Calculated properties

We ran r2SCAN meta-GGA on a (101) slab of Ta6V3Ni3C2 (#44) and found that its adsorption energy of whole NH3 in r2SCAN is -1.30 eV.